HSE06 run on K2Ca2SbBi in P4mm, tetragonal finished: calculated E_gap = 1.7 eV
PBEsol run on PbGe7SeTe7 in Cm, monoclinic, ε_[100] = -1.5%, uniaxial finished: strain energy = 0.726 meV atom⁻¹, uniaxial stress (tension positive) = -0.543 GPa
rMS-RPBEl run on Ti2SiMoC4 in P3m1, trigonal finished: DOS near EF (about ±0.4 eV) = 0.374 states/eV per atom
r²SCAN run on RbKCs2Te6 in Cm, monoclinic finished: calculated direct band gap = 1.017 eV